| Crystal | Symmetry | System | Theory | Remark | Result |
|---|---|---|---|---|---|
| hexagonal ZnS | - | biaxially strained by -1.2% in the (112̄0) plane | PBE+D3 | - | strain-induced change in total energy 2.346 meV atom⁻¹; average in-plane normal stress (+ tensile, − compressive) -1.500 GPa |
| zincblende AlP | No. 216 | biaxially strained by -1.2% in the (110) plane | GFN1-xTB (tight binding) | - | strain-induced change in total energy 2.782 meV atom⁻¹; average in-plane normal stress (+ tensile, − compressive) -1.746 GPa |
| intermetallic Ti₆GaPb | No. 187 | uniaxially strained by +1% along [112̄0] | PBE | - | strain-induced change in total energy 0.258 meV atom⁻¹; applied uniaxial stress (σ > 0 for tension) 0.499 GPa |
| scandium gallium indium nitride Sc₂GaIn₃N₆ | No. 8 | -3% (100) biaxial strain, out-of-plane dimension fixed | PBEsol | - | strain-induced change in total energy 32.64 meV atom⁻¹; average in-plane normal stress (+ tensile, − compressive) -16.16 GPa |
| intermetallic MnCo₃ | No. 123 | biaxially strained by +2% in the (001) plane | MEAM (force field) | - | strain-induced change in total energy 2.890 meV atom⁻¹; average in-plane normal stress (+ tensile, − compressive) 2.256 GPa |
| Cu2InScO4 | P-31m | +3% uniaxial strain along [0001] | CHGNet 0.3.0+D3(BJ) (machine-learned potential) | - | strain-induced change in total energy 7.572 meV atom⁻¹; applied uniaxial stress (σ > 0 for tension) 6.349 GPa |
| barium titanium tin oxide Ba₂TiSnO₆ | No. 225 | biaxially strained by -1.2% in the (001) plane | PET-OMat-S (machine-learned potential) | - | strain-induced change in total energy 3.583 meV atom⁻¹; average in-plane normal stress (+ tensile, − compressive) -3.529 GPa |
| intermetallic HfZr₂TaMo₂ | No. 44 | biaxially strained by +3% in the (001) plane | SevenNet-l3i5 (machine-learned potential) | - | strain-induced change in total energy 16.15 meV atom⁻¹; average in-plane normal stress (+ tensile, − compressive) 4.061 GPa |
| Ge₃C | No. 115 | strained +1.2% in shear between [100] and [001] | PET-OMat-S (machine-learned potential) | - | strain-induced change in total energy 0.519 meV atom⁻¹; τ 0.834 GPa |
| Sn2Ge3 | R-3m | -1.6% biaxial strain in the (0001) plane | PET-OMat-S (machine-learned potential) | - | strain-induced change in total energy 5.106 meV atom⁻¹; average in-plane normal stress (+ tensile, − compressive) -1.806 GPa |
| lead tin selenide PbSn₄Se₅ | No. 139 | uniaxially strained by +2.4% along [100] | LAK | - | strain-induced change in total energy 3.050 meV atom⁻¹; applied uniaxial stress (σ > 0 for tension) 1.357 GPa |
| MgVAsO₆ | No. 8 | uniaxial strain ∥ [001]: +1.5%, transverse dimensions constant | PBEsol | - | strain-induced change in total energy 0.772 meV atom⁻¹; applied uniaxial stress (σ > 0 for tension) 1.769 GPa |
| intermetallic Pt₂NiCu₃ | No. 164 | +2% (0001) biaxial strain, out-of-plane dimension fixed | MACE-MPA-0 (machine-learned potential) | - | strain-induced change in total energy 13.62 meV atom⁻¹; average in-plane normal stress (+ tensile, − compressive) 7.671 GPa |
| Co₂CS | No. 31 | biaxially strained by -1.5% in the (010) plane | SevenNet-l3i5 (machine-learned potential) | doubtful: it relaxed to a cell whose proportions differ from the given one's by over 8% | strain-induced change in total energy 3.092 meV atom⁻¹; average in-plane normal stress (+ tensile, − compressive) -2.994 GPa |
| indium gallium antimonide InGaSb₂ | No. 156 | biaxially strained by -3.6% in the (101̄0) plane | MACE-MPA-0 (machine-learned potential) | - | strain-induced change in total energy 22.30 meV atom⁻¹; average in-plane normal stress (+ tensile, − compressive) -3.068 GPa |
| titanium manganese indium antimonide Ti₃Mn₃InSb | No. 38 | biaxially strained by +2.4% in the (001) plane | PET-OMat-S (machine-learned potential) | - | strain-induced change in total energy 9.909 meV atom⁻¹; average in-plane normal stress (+ tensile, − compressive) 3.931 GPa |
| iron oxide Fe₂O₃ | No. 167 | uniaxially strained by +0.5% along [11̄00] | CHGNet 0.3.0 (machine-learned potential) | - | strain-induced change in total energy 0.114 meV atom⁻¹; applied uniaxial stress (σ > 0 for tension) 0.730 GPa |
| titanium platinum nickel silicide Ti₂PtNiSi₂ | No. 11 | strained +2.25% in shear between [100] and [010] | PBEsol | - | strain-induced change in total energy 2.842 meV atom⁻¹; τ 2.931 GPa |
| hafnium zirconium titanium oxide HfZr₂TiO₈ | No. 8 | uniaxial strain ∥ [100]: -3.6%, transverse dimensions constant | PBEsol | - | strain-induced change in total energy 12.23 meV atom⁻¹; applied uniaxial stress (σ > 0 for tension) -7.801 GPa |
| hafnium zirconium titanium oxide Hf₂ZrTiO₈ | No. 121 | biaxially strained by +1% in the (001) plane | PBE | - | strain-induced change in total energy 3.179 meV atom⁻¹; average in-plane normal stress (+ tensile, − compressive) 4.844 GPa |
| silver copper bromide AgCuBr₂ | No. 160 | uniaxially strained by +1.5% along [0001] | PET-OMAD-S (machine-learned potential) | - | strain-induced change in total energy 0.680 meV atom⁻¹; applied uniaxial stress (σ > 0 for tension) 0.606 GPa |
| YIn4N5 | I4/m | -1.5% biaxial strain in the (001) plane | GFN1-xTB (tight binding) | - | strain-induced change in total energy 13.85 meV atom⁻¹; average in-plane normal stress (+ tensile, − compressive) -29.40 GPa |
| intermetallic MnFe₂Pd₄Ni₅ | No. 99 | biaxially strained by -3.6% in the (110) plane | PBEsol | doubtful | strain-induced change in total energy 38.03 meV atom⁻¹ |
| platinum palladium sulfide PtPdS₄ | - | 2D sheet, in-plane ε_xx = ε_yy = -1.5% | PET-MAD-S 1.6 (machine-learned potential) | - | strain-induced change in total energy 4.203 meV atom⁻¹; mean in-plane 2D stress (positive = tensile) -1.296 N/m |